Calculated properties

formula; symmetry; case; functional; calculated electronic band gap [eV]
NiCu₅Al₄; Cm, monoclinic; (010) surface, thickness t = 6.1 Å; r2SCAN; 0.00